Simulation summary

Crystal	System	Method	Remark	Y 3d5/2 core-level shift with respect to the substrate line [eV]	Initial-state contribution to the Y 3d5/2 core-level shift relative to the substrate peak [eV]	Final-state contribution to the Y 3d5/2 core-level shift relative to the substrate peak [eV]
OH-terminated bixbyite Y2O3(111) with a bridging OH density of 3.1 nm⁻²	surface Y atom (bonded to 5 O, and to 2 C of the adsorbate; 1.6 Å below the adsorbate-free surface's top heavy atom) beside the adsorbed product of the step OH* + aniline → NHPh* + H2O, 0.52 nm⁻² coverage	r2SCAN ΔSCF on r2SCAN+rVV10 geometries	its lab check passed, but had no case like this; the product may have lower forms; less sure for a transition metal in a compound	0.21	0.32	-0.11